r2SCAN meta-GGA run on La₃Mn₂Ge₇ (space group Cmmm) finished: La 5d projected DOS at the Fermi level (states/eV per La atom) = 0.61, La 4f projected DOS at the Fermi level (states/eV per La atom) = 0.12, Mn 3d projected DOS at the Fermi level (states/eV per Mn atom) = 0.86, Ge 4s projected DOS at the Fermi level (states/eV per Ge atom) = 0.062, Ge 4p projected DOS at the Fermi level (states/eV per Ge atom) = 0.36
r2SCAN meta-GGA run on Pb₄GaSb₃O₁₃ (space group R3m) finished: calculated band gap = 1.61 eV